amorphous InGaZnO4 of low density (5.53 g/cm³), O atom (bonded to 2 In and 1 Zn; 3.87 Å from the defect) at an O vacancy (charge 0; the missing O was bonded to 3 In; nearest metals In at 1.8 Å, In at 2.3 Å, In at 2.3 Å, Ga at 3.6 Å and Zn at 3.6 Å) | LAK on r2SCAN geometries (remark: such values missed their lab check; a learned potential made the glass) | C_Q (e²qQ/h) of ¹⁷O: 3.39 MHz